Calculated properties

formula	symmetry	case	method	remark	result
Ge3Si5C6	Cm	neutral germanium vacancy (V(Ge)) (next to 3 C), 42-atom cell	r²SCAN	doubtful: the result may have an error that comes from the set-up or the analysis	mean outward shift of the defect site's first shell of neighbours 0.244 Å
TiRuPtAl	P4mm	Nb substituting for Ti, 1 in 8	r²SCAN	-	substitution energy 1.5 eV
Ti5C3Si2	R-3m	-	GGA-PBEsol	-	density of states within about 0.4 eV of the Fermi level 0.323 states/eV per atom
ScCl2Br	C2/m	-	rev-vdW-DF2	-	formation energy -2.2 eV per atom
MnFe3Co	Cm	-	MEAM (force field)	-	lowest optical phonon at the zone centre (negative if imaginary) 86.49 cm⁻¹
luzonite (Cu3AsS4)	-	substitutional magnesium on the copper site (Mg(Cu)) (site 1 of 2), 1 in 15	r²SCAN	-	lattice constant a 5.313 Å; lattice constant c 10.49 Å; mean distance from the doped site to its 4 nearest neighbours 2.449 Å; change in volume per atom 2.123 %
Nb5S4	I4/m	-	PET-MAD-S 1.6 (machine-learned potential)	-	shear modulus (Hill average) 63.38 GPa; Young's modulus (Hill average) 163.4 GPa; elastic constant C11 181.0 GPa; elastic constant C12 115.8 GPa; elastic constant C13 83.23 GPa; elastic constant C33 236.9 GPa
(100)-oriented SrZnAsF surface	P4/nmm	8.1 Å film	GGA-PBEsol	-	surface energy 0.7 J/m²
Y2ScAg	P4/mmm	-	SevenNet-0 (machine-learned potential)	-	shear modulus (Hill average) 13.48 GPa; Young's modulus (Hill average) 37.61 GPa; elastic constant C11 77.38 GPa; elastic constant C12 50.04 GPa; elastic constant C13 52.82 GPa; elastic constant C33 71.74 GPa
(100)-oriented ZrNbNO3 surface	P21	14.9 Å film	HSE	-	surface energy 1.2 J/m²
WCrFeAl	F-43m	substitutional gallium on the aluminum site (Ga(Al)), 1 in 8	GGA-PBEsol	-	density of states within about 0.4 eV of the Fermi level 0.956 states/eV per atom; spin polarisation near the Fermi level -41.95 %; net spin moment of the cell 7.542 μB; largest spin moment on one atom 0.644 μB
Cu2SnTe3	Cm	Zn substituting for Cu, 1 in 10	GGA-PBEsol	-	substitution energy -0.2 eV